| compound | system | method | remark | energy of the crystal that it was cut from relative to the bulk monoclinic (P21/c) phase [meV per cation] |
|---|---|---|---|---|
| isolated slab with 3 metal-atom layers built from bulk antipolar Pbca HfO2 in the (210) orientation | pristine surface, indexed using lattice parameters 10.0, 5.2 and 5.0 Å | r2SCAN on r2SCAN+rVV10 geometries | not checked against measurements | 44.1 |